Within HSE06+D3, GeAsSe [Pnna, no. 52] is found to have a theoretical least direct gap of 2.06 eV, a density of 5.22 g/cm³ and an energy above competing phases of -6 meV/atom. In the lab, it shows a density of 5.03 g/cm³ (X-ray density, X-ray diffraction).